DFT results

orthorhombic AgNi5Sc6 (Cmmm, No. 65) by r²SCAN → mean Bader basin volume (Sc) 11.1 Å³, mean Bader basin volume (Ni) 21.1 Å³, mean Bader basin volume (Ag) 24.0 Å³
BaSrPb2Br8 (Pmmm) by r²SCAN+rVV10 → mean Bader basin volume (Ba) 26.9 Å³, mean Bader basin volume (Sr) 19.7 Å³, mean Bader basin volume (Pb) 25.2 Å³, mean Bader basin volume (Br) 37.1 Å³
tetragonal ZrPaBa2O6 (P4/mmm, No. 123) by r²SCAN → mean Bader basin volume (Ba) 24.3 Å³, mean Bader basin volume (Pa) 16.2 Å³, mean Bader basin volume (Zr) 10.4 Å³, mean Bader basin volume (O) 14.9 Å³
Zr3Ta4 (I4/mmm) by r²SCAN → mean Bader basin volume (Zr) 18.6 Å³, mean Bader basin volume (Ta) 21.4 Å³